At the RPBE on r²SCAN+rVV10 geometries level, one Mo atom on free-standing monolayer 1H-MoS2 with a vacancy of one Mo and three of its S neighbours (cut from the upper face) (remark: not checked against measurements; a lower path may be missing; leaving the opening costs more) shows a through-layer migration barrier for an atom landing on the upper face, relative to its landing site of 1.37 eV and an energy barrier for penetration through the sheet from below, measured from the landing site of 1.80 eV.

According to RPBE on r²SCAN+rVV10 geometries, one Mn atom on free-standing monolayer 1H-WSe2 with one Se vacancy in the upper face (remark: not checked against measurements; assumes that the spin changes freely) has a through-layer migration barrier for an atom landing on the upper face, relative to its landing site of 3.20 eV and an energy barrier for penetration through the sheet from below, measured from the landing site of 0.81 eV.

According to rev-vdW-DF2 on r²SCAN+rVV10 geometries, one Ti atom on free-standing monolayer 1H-MoS2 with a 21.8° tilt boundary of pentagons and heptagons, with Mo-Mo bonds (remark: not checked against measurements; assumes that the spin changes freely; leaving the opening costs more) has a trans-sheet penetration energy barrier measured from the as-landed position of 1.04 eV.

According to rev-vdW-DF2 on r²SCAN+rVV10 geometries, single Sr adatom on a free-standing pristine 1H-WS2 monolayer (remark: not checked against measurements; assumes that the spin changes freely) has a trans-sheet penetration energy barrier measured from the as-landed position of 7.84 eV.

At the RPBE-D3(0) on r²SCAN+rVV10 geometries level, a single Si atom interacting with a free-standing graphene sheet with one C vacancy (remark: r2SCAN+rVV10 missed the one such barrier measured; only between two bound sites, not for getting free; partly strain, at r2SCAN+rVV10's lattice constant) shows an energy barrier from its landing spot through the sheet to the opposite side of 1.29 eV.

According to RPBE on r²SCAN+rVV10 geometries, one Y atom on free-standing monolayer 1H-MoS2 with a 21.8° tilt boundary of pentagons and heptagons, with Mo-Mo bonds (remark: not checked against measurements) has a trans-sheet penetration energy barrier measured from the as-landed position of 4.32 eV.

According to r²SCAN+rVV10, an Re adatom on suspended graphene with a double vacancy in which 4 of the edge carbons are substituted by N (remark: not checked against measurements; leaving the opening costs more) has a trans-sheet penetration energy barrier measured from the as-landed position of 0.05 eV.

At the HSE06+rVV10 on r²SCAN+rVV10 geometries level, one Cu atom on free-standing graphene with a Stone-Wales defect (remark: not checked against measurements) shows a trans-sheet penetration energy barrier measured from the as-landed position of 4.97 eV.

At the RPBE on r²SCAN+rVV10 geometries level, one aluminum atom on free-standing monolayer 1H-MoSe2 with a vacancy of one molybdenum and three of its selenium neighbours (cut from the upper face) (remark: not checked against measurements; leaving the opening costs more; this method shows no barrier at that structure) shows an energy barrier for penetration through the sheet from below, measured from the landing site of -0.03 eV.

At the r²SCAN+rVV10 level, single cesium adatom on a suspended hexagonal SiO2 bilayer without defects (remark: not checked against measurements) shows a trans-sheet penetration energy barrier measured from the as-landed position of 2.90 eV.

According to rev-vdW-DF2 on r²SCAN+rVV10 geometries, one Na atom on free-standing pristine monolayer GaS (remark: not checked against measurements) has a trans-sheet penetration energy barrier measured from the as-landed position of 2.28 eV.

At the RPBE on r²SCAN+rVV10 geometries level, one Ta atom on free-standing monolayer 1H-MoSe2 with a vacancy of one Mo and all its six Se neighbours (remark: not checked against measurements; the empty opening is metastable; leaving the opening costs more) shows a trans-sheet penetration energy barrier measured from the as-landed position of 0.94 eV.

According to HSE06+rVV10 on r²SCAN+rVV10 geometries, one Cr atom on suspended graphene with a C mono-vacancy under 2% tensile biaxial strain (remark: not checked against measurements) has a trans-sheet penetration energy barrier measured from the as-landed position of 2.59 eV.

At the RPBE on r²SCAN+rVV10 geometries level, single Pt atom on free-standing monolayer 1H-WSe2 with one Se of the top layer substituted by O (remark: not checked against measurements) shows a through-layer migration barrier for an atom landing on the upper face, relative to its landing site of 2.82 eV and an energy barrier for penetration through the sheet from below, measured from the landing site of 3.04 eV.

According to r²SCAN+rVV10, one V atom on free-standing monolayer h-BN with a 21.8° tilt boundary of pentagons and heptagons, with B-B bonds (remark: not checked against measurements; assumes that the spin changes freely) has a through-layer migration barrier for an atom landing on the upper face, relative to its landing site of 2.24 eV and an energy barrier for penetration through the sheet from below, measured from the landing site of 2.07 eV.

According to rev-vdW-DF2, single In atom on free-standing monolayer 1H-TaS2 with one S of the top layer substituted by O (remark: not checked against measurements) has a through-layer migration barrier for an atom landing on the upper face, relative to its landing site of 5.22 eV and an energy barrier for penetration through the sheet from below, measured from the landing site of 5.15 eV.

At the RPBE on r²SCAN+rVV10 geometries level, single nickel adatom on suspended monolayer GaSe without defects (remark: not checked against measurements; a trap on the path costs more to leave) shows a trans-sheet penetration energy barrier measured from the as-landed position of 0.61 eV.

At the rev-vdW-DF2 on r²SCAN+rVV10 geometries level, a single W adatom on suspended single-layer 1H-MoS2 containing one S vacancy in its upper face, at 6% biaxial tension (remark: not checked against measurements) shows a through-layer migration barrier for an atom landing on the upper face, relative to its landing site of 1.21 eV and an energy barrier for penetration through the sheet from below, measured from the landing site of 1.21 eV.

At the HSE06+rVV10 on r²SCAN+rVV10 geometries level, one Mo atom on suspended graphene with a C mono-vacancy under 4% tensile biaxial strain (remark: not checked against measurements; leaving the opening costs more) shows a trans-sheet penetration energy barrier measured from the as-landed position of 2.57 eV.

At the r²SCAN+rVV10 level, Cs (single atom) / free-standing 1L h-BN with tetravacancy (1 B + 3 adjacent atoms missing) (remark: not checked against measurements) shows a trans-sheet penetration energy barrier measured from the as-landed position of 6.89 eV.

According to r²SCAN+rVV10, one Au atom on free-standing monolayer graphene with a single-hexagon pore of six missing atoms (remark: not checked against measurements; the atom falls into the opening, which then holds it; leaving the opening costs more) has a trans-sheet penetration energy barrier measured from the as-landed position of 0.00 eV.

According to rev-vdW-DF2 on r²SCAN+rVV10 geometries, one Cu atom on a free-standing 1H-MoS2 monolayer with a top-bottom S vacancy pair at the closest possible separation (remark: not checked against measurements) has a trans-sheet penetration energy barrier measured from the as-landed position of 3.05 eV.

At the rev-vdW-DF2 on r²SCAN+rVV10 geometries level, single Ta atom on S-deficient freestanding monolayer 1H-MoS2, two neighbouring S atoms removed from the top surface (remark: not checked against measurements; from below, a trap on the path costs more to leave; leaving the opening costs more) shows a through-layer migration barrier for an atom landing on the upper face, relative to its landing site of 3.05 eV and an energy barrier for penetration through the sheet from below, measured from the landing site of 0.24 eV.

At the r²SCAN+rVV10 level, lone Mg atom on a substrate-free h-BN monolayer having a divacancy (remark: not checked against measurements; leaving the opening costs more) shows a trans-sheet penetration energy barrier measured from the as-landed position of 0.19 eV.

At the r²SCAN+rVV10 level, one Hf atom adsorbed on free-standing monolayer graphene with a pentagon-heptagon grain boundary of tilt angle 21.8° (remark: not checked against measurements; assumes that the spin changes freely) shows a trans-sheet penetration energy barrier measured from the as-landed position of 4.46 eV.

At the RPBE on r²SCAN+rVV10 geometries level, single cobalt adatom on suspended monolayer InSe without defects (remark: not checked against measurements; a trap on the path costs more to leave) shows a trans-sheet penetration energy barrier measured from the as-landed position of 0.62 eV.

At the RPBE on r²SCAN+rVV10 geometries level, a lone Ag atom on free-standing graphene with a V3 trivacancy (remark: not checked against measurements; a trap on the path costs more to leave; leaving the opening costs more) shows a trans-sheet penetration energy barrier measured from the as-landed position of 0.10 eV.

According to RPBE on r²SCAN+rVV10 geometries, single chromium adatom on a suspended hexagonal SiO2 bilayer without defects (remark: not checked against measurements) has a trans-sheet penetration energy barrier measured from the as-landed position of 1.02 eV.

At the r²SCAN+rVV10 level, single Rh atom on suspended graphene with a one-ring pore (six C atoms removed) and N substituted at its 6 rim sites (remark: not checked against measurements; the atom falls into the opening, which then holds it; leaving the opening costs more) shows a trans-sheet penetration energy barrier measured from the as-landed position of 0.00 eV.

According to HSE06+rVV10 on r²SCAN+rVV10 geometries, a single Al adatom on free-standing pristine monolayer 1H-MoS2 under 6% biaxial tensile strain (remark: not checked against measurements) has a trans-sheet penetration energy barrier measured from the as-landed position of 0.86 eV.

According to r²SCAN+rVV10, single Fe atom on freestanding 1H-WS2 monolayer with two adjacent S column vacancies (four S atoms missing) (remark: not checked against measurements; assumes that the spin changes freely) has a trans-sheet penetration energy barrier measured from the as-landed position of 2.33 eV.

According to RPBE on rev-vdW-DF2 geometries, single Cd atom on suspended single-layer 1H-TaS2 with one V_S in the top face (remark: not checked against measurements) has a through-layer migration barrier for an atom landing on the upper face, relative to its landing site of 4.10 eV and an energy barrier for penetration through the sheet from below, measured from the landing site of 4.10 eV.